Calculated properties

Formula & System & Method & Remark & Closest contact with a surface Si atom [Å] & Hirshfeld net spin population N↑ − N↓ of the cluster [Bohr magnetons] & Energy to detach the cluster from the support with its shape held frozen (positive if bound) [eV] \\
\hline
a 3-atom Co cluster on Si(111), with one CH3 on each top Si atom & lowest flat-lying form & r2SCAN+rVV10 & may include a change of the surface itself; an atom lies within the surface; the lowest form lies wholly beneath the top layer; the flat form isn't level & 2.23 & 2.8 & 8.03 \\